Calculated properties

Q: What does r²SCAN give for Fe₄CuAl₅ (P4/mmm, no. 123)?
A: The electrons per atom (filled shells, Fe 3d) is 7.0, the band centre from the Fermi level (filled shells, Fe 3d) is -2.19 eV, the electrons per atom (filled shells, Cu 3d) is 9.7, the band centre from the Fermi level (filled shells, Cu 3d) is -4.10 eV, the electrons per atom (filled shells, Al 3p) is 2.4 and the band centre from the Fermi level (filled shells, Al 3p) is -4.20 eV.

Task: estimate the r2SCAN+rVV10 result for CsHg5Br11 (C2/m).
Answer: electrons per atom (filled shells, Cs 5p) 6.0, band centre from the valence band top (filled shells, Cs 5p) -6.40 eV, electrons per atom (filled shells, Hg 5d) 9.9, band centre from the valence band top (filled shells, Hg 5d) -5.60 eV, electrons per atom (filled shells, Br 4p) 5.5 and band centre from the valence band top (filled shells, Br 4p) -1.37 eV

Q: What does r2SCAN+U give for LiUBrF₄ (C2/m, no. 12)?
A: The electrons per atom (filled shells, U 6d) is 1.3, the band centre from the valence band top (filled shells, U 6d) is -4.86 eV, the electrons per atom (filled shells, U 5f) is 2.6, the band centre from the valence band top (filled shells, U 5f) is -0.97 eV, the electrons per atom (filled shells, Br 4p) is 5.3 and the band centre from the valence band top (filled shells, Br 4p) is -1.76 eV.

Q: What does r²SCAN give for Cs₃Hg₂F₉ (P3̄m1, no. 164)?
A: The electrons per atom (filled shells, Cs 5p) is 6.0, the band centre from the valence band top (filled shells, Cs 5p) is -5.26 eV, the electrons per atom (filled shells, Hg 5d) is 9.6, the band centre from the valence band top (filled shells, Hg 5d) is -5.19 eV, the electrons per atom (filled shells, F 2p) is 5.7 and the band centre from the valence band top (filled shells, F 2p) is -2.24 eV.

Q: What does r2SCAN+U give for Cs₂CdNiF₆ (Fm3̄m, no. 225)?
A: The electrons per atom (filled shells, F 2p) is 5.8 and the band centre from the valence band top (filled shells, F 2p) is -2.15 eV.

Task: estimate the r²SCAN result for YHf₃Rh₄ (R3̄m, no. 166).
Answer: electrons per atom (filled shells, Y 4d) 2.0, band centre from the Fermi level (filled shells, Y 4d) -2.07 eV, electrons per atom (filled shells, Hf 5d) 2.8, band centre from the Fermi level (filled shells, Hf 5d) -2.96 eV, electrons per atom (filled shells, Rh 4d) 8.3 and band centre from the Fermi level (filled shells, Rh 4d) -2.96 eV

Task: estimate the r²SCAN result for HfPd₅Zn (P4/mmm, no. 123).
Answer: electrons per atom (filled shells, Hf 5d) 2.7, band centre from the Fermi level (filled shells, Hf 5d) -2.96 eV, electrons per atom (filled shells, Pd 4d) 9.4, band centre from the Fermi level (filled shells, Pd 4d) -2.67 eV, electrons per atom (filled shells, Zn 3d) 10 and band centre from the Fermi level (filled shells, Zn 3d) -6.79 eV

Q: What does r²SCAN give for LaRhZn (Pnma, no. 62)?
A: The electrons per atom (filled shells, Zn 3d) is 10 and the band centre from the Fermi level (filled shells, Zn 3d) is -7.16 eV.

Task: estimate the r2SCAN+U result for Na₄V₂(PO₄)₃ (Cc, no. 9).
Answer: electrons per atom (filled shells, V 3d) 3.3, band centre from the Fermi level (filled shells, V 3d) -2.18 eV, electrons per atom (filled shells, P 3p) 1.1, band centre from the Fermi level (filled shells, P 3p) -7.92 eV, electrons per atom (filled shells, O 2p) 5.1 and band centre from the Fermi level (filled shells, O 2p) -5.64 eV

Task: estimate the r²SCAN result for NaCoZrSe3 (P21/m).
Answer: electrons per atom (filled shells, Co 3d) 7.7, band centre from the valence band top (filled shells, Co 3d) -2.23 eV, electrons per atom (filled shells, Zr 4d) 2.8, electrons per atom (filled shells, Se 4p) 4.7 and band centre from the valence band top (filled shells, Se 4p) -3.25 eV

Task: estimate the r2SCAN+U result for La3CrTi3O12 (P1).
Answer: electrons per atom (filled shells, La 5d) 1.1, band centre from the valence band top (filled shells, La 5d) -3.46 eV, electrons per atom (filled shells, La 4f) 0.2, band centre from the valence band top (filled shells, La 4f) -2.43 eV, electrons per atom (filled shells, Cr 3d) 4.0 and band centre from the valence band top (filled shells, Cr 3d) -2.09 eV

Task: estimate the r2SCAN+U result for Ra₂NpO₂(PO₄)₂ (C2/m, no. 12).
Answer: electrons per atom (filled shells, O 2p) 4.9 and band centre from the valence band top (filled shells, O 2p) -2.39 eV

Task: estimate the r2SCAN+rVV10 result for BaAg₂SnSe₃S (P1, no. 1).
Answer: electrons per atom (filled shells, Ag 4d) 9.8, band centre from the valence band top (filled shells, Ag 4d) -4.31 eV, electrons per atom (filled shells, Ba 5p) 6.0, band centre from the valence band top (filled shells, Ba 5p) -13.73 eV, electrons per atom (filled shells, Sn 5s) 1.2 and band centre from the valence band top (filled shells, Sn 5s) -9.32 eV

Q: What does r²SCAN give for Ra₂CeOsO₆ (Fm3̄m, no. 225)?
A: The electrons per atom (filled shells, O 2p) is 4.9 and the band centre from the Fermi level (filled shells, O 2p) is -4.50 eV.

Task: estimate the r2SCAN+rVV10 result for Rb3NbPoSe3 (R3m).
Answer: electrons per atom (filled shells, Rb 4p) 6.0, band centre from the valence band top (filled shells, Rb 4p) -10.51 eV, electrons per atom (filled shells, Nb 4d) 3.9, electrons per atom (filled shells, Po 6p) 4.8, band centre from the valence band top (filled shells, Po 6p) -0.77 eV and electrons per atom (filled shells, Se 4p) 4.7

Q: What does r2SCAN+rVV10 give for Ti₂IrTe₆ (C2/m, no. 12)?
A: The electrons per atom (filled shells, Te 5p) is 4.3 and the band centre from the Fermi level (filled shells, Te 5p) is -3.07 eV.

Q: What does r²SCAN give for Mn3Ir4Ga (Pmmm)?
A: The electrons per atom (filled shells, Ga 4p) is 2.4 and the band centre from the Fermi level (filled shells, Ga 4p) is -4.74 eV.

Q: What does r²SCAN give for Y₅PS₄ (I4/m, no. 87)?
A: The electrons per atom (filled shells, Y 4d) is 2.1, the electrons per atom (filled shells, P 3p) is 3.9, the band centre from the Fermi level (filled shells, P 3p) is -3.63 eV, the electrons per atom (filled shells, S 3p) is 4.7 and the band centre from the Fermi level (filled shells, S 3p) is -5.47 eV.

Q: What does r2SCAN+rVV10 give for MgHgTe₂ (C2/c, no. 15)?
A: The electrons per atom (filled shells, Hg 5d) is 9.9, the band centre from the valence band top (filled shells, Hg 5d) is -6.63 eV, the electrons per atom (filled shells, Te 5s) is 1.9, the band centre from the valence band top (filled shells, Te 5s) is -10.64 eV, the electrons per atom (filled shells, Te 5p) is 5.0 and the band centre from the valence band top (filled shells, Te 5p) is -1.88 eV.

Q: What does r²SCAN give for gadolinium hafnate (C2/m, no. 12)?
A: The electrons per atom (filled shells, Gd 5d) is 1.2, the band centre from the valence band top (filled shells, Gd 5d) is -2.19 eV, the electrons per atom (filled shells, Gd 4f) is 7.1, the band centre from the valence band top (filled shells, Gd 4f) is -1.84 eV, the electrons per atom (filled shells, Hf 5d) is 1.8 and the band centre from the valence band top (filled shells, Hf 5d) is -2.39 eV.

Task: estimate the r²SCAN result for LiAc₂NpS₆ (P2₁/c, no. 14).
Answer: electrons per atom (filled shells, Ac 6d) 1.7, electrons per atom (filled shells, Ac 5f) 0.5, band centre from the valence band top (filled shells, Ac 5f) -3.09 eV, electrons per atom (filled shells, Np 6d) 2.6, electrons per atom (filled shells, Np 5f) 3.9 and band centre from the valence band top (filled shells, Np 5f) -0.92 eV

Q: What does r2SCAN+rVV10 give for Sc3SbTe3 (I4132)?
A: The electrons per atom (filled shells, Sc 3d) is 1.7, the band centre from the Fermi level (filled shells, Sc 3d) is -2.59 eV, the electrons per atom (filled shells, Sb 5s) is 1.6, the band centre from the Fermi level (filled shells, Sb 5s) is -9.47 eV, the electrons per atom (filled shells, Sb 5p) is 4.1 and the band centre from the Fermi level (filled shells, Sb 5p) is -2.57 eV.

Q: What does r²SCAN give for Y11Sn10 (I4/mmm)?
A: The electrons per atom (filled shells, Y 4d) is 2.0, the band centre from the Fermi level (filled shells, Y 4d) is -2.07 eV, the electrons per atom (filled shells, Sn 5s) is 1.4, the band centre from the Fermi level (filled shells, Sn 5s) is -7.60 eV, the electrons per atom (filled shells, Sn 5p) is 3.0 and the band centre from the Fermi level (filled shells, Sn 5p) is -2.36 eV.

Task: estimate the r²SCAN result for Sc6Bi3As2Te (C2/m).
Answer: electrons per atom (filled shells, As 4s) 1.6, band centre from the Fermi level (filled shells, As 4s) -11.28 eV, electrons per atom (filled shells, As 4p) 4.1, band centre from the Fermi level (filled shells, As 4p) -3.24 eV, electrons per atom (filled shells, Te 5s) 1.7 and band centre from the Fermi level (filled shells, Te 5s) -12.67 eV

Q: What does r²SCAN give for Cs2YbFe(CN)6 (Fm-3m)?
A: The electrons per atom (filled shells, Cs 5p) is 6.0, the band centre from the valence band top (filled shells, Cs 5p) is -11.24 eV, the electrons per atom (filled shells, Yb 5d) is 1.1, the band centre from the valence band top (filled shells, Yb 5d) is -7.49 eV, the electrons per atom (filled shells, Yb 4f) is 13.8 and the band centre from the valence band top (filled shells, Yb 4f) is -0.03 eV.

Task: estimate the r2SCAN+rVV10 result for Y₆Bi₂SbTe₃ (C2/m, no. 12).
Answer: electrons per atom (filled shells, Y 4d) 2.1, electrons per atom (filled shells, Bi 6s) 1.6, band centre from the Fermi level (filled shells, Bi 6s) -11.58 eV, electrons per atom (filled shells, Bi 6p) 3.9, band centre from the Fermi level (filled shells, Bi 6p) -2.97 eV and electrons per atom (filled shells, Sb 5s) 1.5

Q: What does r²SCAN give for MgRh₃B (Imm2, no. 44)?
A: The electrons per atom (filled shells, Rh 4d) is 8.3, the band centre from the Fermi level (filled shells, Rh 4d) is -2.84 eV, the electrons per atom (filled shells, B 2p) is 2.4 and the band centre from the Fermi level (filled shells, B 2p) is -4.55 eV.

Q: What does r²SCAN give for SrNiCuGa (R3m, no. 160)?
A: The electrons per atom (filled shells, Ga 4p) is 3.0 and the band centre from the Fermi level (filled shells, Ga 4p) is -2.71 eV.

Task: estimate the r²SCAN result for TlC₃H₂S (P1̄, no. 2).
Answer: electrons per atom (filled shells, Tl 6s) 1.9, band centre from the valence band top (filled shells, Tl 6s) -4.58 eV, electrons per atom (filled shells, Tl 6p) 0.9, electrons per atom (filled shells, C 2p) 3.1, electrons per atom (filled shells, H 1s) 0.7 and band centre from the valence band top (filled shells, H 1s) -6.77 eV

Task: estimate the r²SCAN result for Ag₅Bi₂F₁₂ (C2/m, no. 12).
Answer: electrons per atom (filled shells, Ag 4d) 9.8, band centre from the valence band top (filled shells, Ag 4d) -1.74 eV, electrons per atom (filled shells, Bi 6s) 1.9, band centre from the valence band top (filled shells, Bi 6s) -7.65 eV, electrons per atom (filled shells, Bi 6p) 0.9 and band centre from the valence band top (filled shells, Bi 6p) -4.69 eV

Task: estimate the r²SCAN result for Bi3ScO6 (R-3).
Answer: electrons per atom (filled shells, Bi 6s) 1.7, band centre from the valence band top (filled shells, Bi 6s) -8.25 eV, electrons per atom (filled shells, Bi 6p) 1.4, band centre from the valence band top (filled shells, Bi 6p) -3.67 eV, electrons per atom (filled shells, Sc 3d) 1.2 and band centre from the valence band top (filled shells, Sc 3d) -2.97 eV

Task: estimate the r²SCAN result for ZrIrGa4 (Cmcm).
Answer: electrons per atom (filled shells, Zr 4d) 3.0, band centre from the Fermi level (filled shells, Zr 4d) -2.51 eV, electrons per atom (filled shells, Ir 5d) 8.1, band centre from the Fermi level (filled shells, Ir 5d) -3.35 eV, electrons per atom (filled shells, Ga 4s) 1.0 and band centre from the Fermi level (filled shells, Ga 4s) -6.97 eV